Formula; Symmetry; Case; Method; Volume [Å³/atom]
Br₃Mn; No. 148; alternating spin-up and spin-down (0001) planes; optPBE-vdW; 28.7